Computed values

Formula & System & Functional & Remark & Result \\
\hline
OH-terminated m-HfO₂(1̄11) (terminal OH: 2.3 nm⁻², bridging OH: 2.3 nm⁻²) & O atom (in C5HF6O2; bonded to C, and to Hf of the surface; one of 2 alike) of reacted hexafluoroacetylacetone (enol) (split into C5HF6O2 (on Hf) and H (on O)), 0.76 nm⁻² coverage & r2SCAN on r2SCAN+rVV10 geometries & other products may be lower & initial-state Bader charge of O (no core hole) -1.22 e; q_Bader(O) with the core hole (hole charge included) -0.73 e; Bader electron gain ΔN of the adsorbate in response to core ionization (overestimates the transferred charge) 0.15; spread of the O 1s initial-state shifts across like atoms (highest minus lowest) 0.14 eV \\
hydroxylated α-cristobalite SiO₂(101) (single silanols, 4.9 OH/nm²) & surface O atom (bonded to H, and to C of the adsorbate; accepting an H bond from O, donating an H bond to O; 1.3 Å above the adsorbate-free surface's top heavy atom) beside reacted butanal (turned into C4H9O2 (with OH from the slab, on Si)), 0.61 nm⁻² coverage & r2SCAN on r2SCAN+rVV10 geometries & other products may be lower & initial-state Bader charge of O (no core hole) -1.21 e; q_Bader(O) with the core hole (hole charge included) -0.76 e \\
hydroxylated α-Al2O3(0001), with 15.3 bridging OH per nm² & O atom (in CH3O3S; bonded to S; accepting 2 H bonds from O; one of 2 alike) of the adsorbed product of the step OH* + MeSO3H → O3SMe* + H2O, coverage 0.73 per nm² & r2SCAN on r2SCAN+rVV10 geometries & the product may have lower forms & initial-state Bader charge of O (no core hole) -1.35 e; q_Bader(O) with the core hole (hole charge included) -0.75 e; Bader electron gain ΔN of the adsorbate in response to core ionization (overestimates the transferred charge) 0.11; spread of the O 1s initial-state shifts across like atoms (highest minus lowest) 0.06 eV \\
bare monoclinic ZrO2(-111) & surface O atom (bonded to 2 Zr, and to Hf of the adsorbate; level with the adsorbate-free surface's top heavy atom) beside the adsorbed product of the step Hf(NEtMe)4 → Hf(NEtMe)3* + NEtMe*, coverage 0.75 per nm² & r2SCAN on r2SCAN+rVV10 geometries & the product may have lower forms & initial-state Bader charge of O (no core hole) -1.28 e; q_Bader(O) with the core hole (hole charge included) -0.79 e \\